Calculated properties

Within LDA, MnFe2Co in C2/m is found to have a magnetic moment of 2.2 μB per atom.